DFT results

| Formula | System | Functional | Widest Cl-Sn-Cp bond angle [°] |
|---|---|---|---|
| gaseous SnCpCl3 | name: trichloro(cyclopentadienyl)tin | ωB97X-D3(BJ) | 122 |